Simulation summary

Q: What does r2SCAN meta-GGA give for Ca2LaAu2 [P4/mbm]?
A: The perceptual lightness L* is 81, the CIELAB a* is 1, the CIELAB yellow-blue coordinate b* is 3 and the CIELAB chroma is 4.